First-principles data

Yb(OH)2Cl (space group Pnma) was studied in r2SCAN+rVV10, where its E_above_hull equals 0.0 meV/atom, its atomization energy per atom equals 4.48 eV/atom, its ρ equals 5.95 g/cm³ and its formation enthalpy with spin-orbit coupling equals -2.178 eV/atom.